DFT results

aqueous reaction of water with the SiO2 model cluster SiF3-OSi(OH)3 that breaks the Si–O bond, 1 extra explicit H2O, pure water with no added etchant, stepwise via adduct by PBE0-D3(BJ)/SMD//B3LYP-D4 (remark: this method missed its lab check; the vibrations don't confirm a saddle) -> Gibbs energy of the third transition state relative to the separated reactants (H transfer, 25 °C) 49.9 kJ/mol
Mo(N(CH3)2)2 adsorbed on Mo/Si-terminated tetragonal MoSi2(110) by optB88-vdW//rev-vdW-DF2 (remark: the same calculation in rev-vdW-DF2 missed its lab check) -> formation energy (against Mo(s), CH4(g), NH3(g) and H2(g)) 2.27 eV
amorphous ternary oxide containing gallium and zinc in a mole ratio of 1 to 1, 36 Ga atoms, defect-free, melt-quenched sample 8 by HSE06 on r2SCAN geometries (remark: such values missed their lab check; a learned potential made the glass) -> mean size of the quadrupole coupling C_Q of ⁷¹Ga (over all) 14.5 MHz, mean size of the quadrupole coupling C_Q of ⁷¹Ga (over the 28 bonded to 4 O) 14.4 MHz, mean size of the quadrupole coupling C_Q of ⁷¹Ga (over the 8 bonded to 5 O) 14.9 MHz
4H-CSi (P63mc), Mg(Si)–C(Si) pair, 4H polytype, charge -1, spin 1/2, on the quasi-cubic site of Si and the quasi-cubic site of Si, about C1 symmetry, nucleus: Si with 4 C at 1.86 to 1.93 Å, 1.93 Å from the atom with the most spin, mean of 2 alike by r2SCAN on HSE06 geometries (remark: the isotropic part lacks core polarization) -> isotropic ²⁹Si hyperfine coupling a 27.0 MHz, axial ²⁹Si hyperfine coupling b (A∥ = a + 2b) 0.61 MHz
layered hexagonal (held flat) AlN with Y on 8.33% of the cation sites, clamped to the wurtzite phase's (0001) plane at +1% biaxial strain, one quasi-random Al44Y4N48 cell by HSE06 on r2SCAN+rVV10 geometries (remark: this method missed its lab check) -> calculated band gap (counting any defect levels) 3.8 eV
H/GaN(0001), neutral Sn atom on Ga's site, 3/4 ML H, 1.05 nm² supercell by HSE06-D3(BJ)//r2SCAN+rVV10 (remark: r2SCAN+rVV10 missed its lab check; the polar slab has an unscreened field; the reference has a trapped carrier, so it depends on that one's depth) -> segregation energy from the fifth atomic layer to the top atomic layer (a covered site) (negative if favourable) -1.21 eV, segregation energy from the fifth atomic layer to the top atomic layer (a threefold site) (negative if favourable) -1.78 eV, segregation energy from the fifth atomic layer to the third atomic layer (negative if favourable) -0.46 eV
CZr (Fm-3m), cobalt hopping between interstitial positions by PBEsol on r2SCAN geometries (remark: not checked against measurements) -> migration barrier (in all three dimensions) 0.61 eV, solution energy at the highest saddle (against bulk Co) 5.71 eV
amorphous ternary oxide containing indium and gallium in a mole ratio of 3 to 1, In atom (bonded to 5 O; to 6 O without the defect; 3.61 Å from the defect) at an O vacancy (charge +2; the missing O was bonded to 2 In and 2 Ga; nearest metals Ga at 2.2 Å, Ga at 2.3 Å, In at 2.3 Å, In at 2.4 Å and Ga at 3.6 Å) by HSE06 on r2SCAN geometries (remark: such values missed their lab check, which had only other elements; a learned potential made the glass) -> quadrupole coupling C_Q of ¹¹⁵In 309 MHz
amorphous ternary oxide containing indium and zinc in a mole ratio of 5 to 1, O atom (bonded to 4 In; 3.40 Å from the defect) at two interstitial H from a split H2 (charge 0; as one H on metal and a hydroxyl; the metals nearest to either H are In at 1.8 Å, Zn at 2.3 Å, In at 2.6 Å, In at 2.8 Å and In at 3.2 Å) by HSE06 on r2SCAN geometries (remark: such values missed their lab check; a learned potential made the glass) -> quadrupole coupling C_Q of ¹⁷O 2.60 MHz
Hf atom inserted into amorphous Cu50Zr50, geometry-optimized from the largest cavities, site average by DFT (r2SCAN) (remark: not checked against measurements; a learned potential made the glass; other atoms move most in some hops) -> solution energy at the easiest hop's saddle (against bulk Hf) 1.82 eV
bare diamond(100) with an (2×1) reconstruction of symmetric dimers, C atom (in C4H12NSi; bonded to 3 H and N; one of 2 alike) of reacted SiMe3(NMe2) (split into C4H12NSi (on C) and CH3 (on C)), at a coverage of 0.99/nm² by HSE06 ΔSCF on r2SCAN+rVV10 geometries (remark: its lab check passed, but had no case like this; other products may be lower) -> core-level C 1s binding energy (from the vacuum level of the adsorbate-free surface, calibrated to one measured line) 290.96 eV, core-level C 1s binding-energy shift (relative to the substrate's own line) -0.04 eV
phosphorus-doped γ-InSe, R3m, with P substituting for 2% of the Se atoms (3.4×10²⁰ /cm³), bulk, supercell with neutral dopants, site next to 3 In in the lower (−z) half-layer, fixed undoped r2SCAN+rVV10 lattice, Wyckoff site symmetry 3m, spin-orbit coupling omitted by TASK on r2SCAN+rVV10 geometries (remark: not checked against measurements; another form is close in energy, and other methods may prefer it) -> shift on doping of the lowest level into which the valence band edge splits -0.504 eV, spectral weight of the lowest level into which the valence band edge splits 9 %, shift on doping of the second-lowest level into which the valence band edge splits 0.101 eV, spectral weight of the second-lowest level into which the valence band edge splits 91 %
SiF3-Si(GeH3)3 as a SiGe cluster model, Si-Si bond oxidized by CH3CO3H(aq), pathway other than the lowest located, oxidation via two or more elementary steps, 3 additional waters treated explicitly, 1 molar etchant by PBE0-D3(BJ)/SMD//B3LYP-D4 (remark: this method missed its lab check) -> Gibbs energy barrier at 25 °C (largest rise from the reactants or any minimum reached first) 55.4 kJ/mol
gaseous Nb(SiMe3)Cl4, name: tetrachloro(trimethylsilyl)niobium by ωB97M-V without VV10//ωB97X-D3(BJ) -> dipole moment 2.24 D
zinc adatom on osmium (0001) by r2SCAN+rVV10 (remark: this method missed its lab check on metal adatoms) -> adsorption energy from the free atom (negative if bound) -2.112 eV
θ-Al2O3, V(Al)–Mg(Al) pair, charge -1, spin 3/2, on the Al site with 4 O at a mean 1.77 Å and the Al site with 6 O at a mean 1.93 Å, about Cs symmetry, nucleus: O with 2 Al at 1.90 Å, with the most spin by hybrid DFT (HSE06) (remark: the ground state is unsure) -> principal ¹⁷O hyperfine value (smallest in size) 28.7 MHz, principal ¹⁷O hyperfine value (middle in size) 28.8 MHz, principal ¹⁷O hyperfine value (largest in size) -105 MHz, core-polarization part of the isotropic ¹⁷O hyperfine coupling 37.4 MHz